- Li5BiO [F-43m, no. 216]: DFT (PBEsol) E_form -0.9 eV/atom
- beta-H2NiO2: vdW-DF-C09 E_form -1.0 eV/atom; vs lab value: formation enthalpy = -129.1 kcal/mol (298 K, EMF and calorimetry)